Calculated properties

## copper(II) tungstate (CuWO4) (P-1)
r²SCAN+U results
Vzz(Cu): -15.2 ×10²¹ V/m²
quadrupole asymmetry parameter for copper: 0.08
magnitude of CQ(Cu): 80.6 MHz
Cu NQR frequency ν_NQR (highest line): 40.4 MHz
Vzz(W): -21.0 ×10²¹ V/m²
quadrupole asymmetry parameter for tungsten: 0.75

## Sr2HfIrO6 (Fm-3m)
r²SCAN results
interband part of Im ε(ω) at a photon energy of 3 eV: 0.70
interband part of Im ε(ω) at a photon energy of 5 eV: 2.5

## C24H40O2 (P-1)
r²SCAN+rVV10 results
C 2p orbital occupancy per atom: 2.9
VBM-referenced center of mass of the occupied C 2p partial DOS: -4.81 eV
H 1s orbital occupancy per atom: 0.7
VBM-referenced center of mass of the occupied H 1s partial DOS: -4.93 eV
O 2p orbital occupancy per atom: 4.4
VBM-referenced center of mass of the occupied O 2p partial DOS: -4.83 eV

## LiMnAs2O7 (P1)
r²SCAN+U results
mean Li Bader volume: 3.4 Å³
mean Mn Bader volume: 7.9 Å³
mean As Bader volume: 7.4 Å³
mean O Bader volume: 14.5 Å³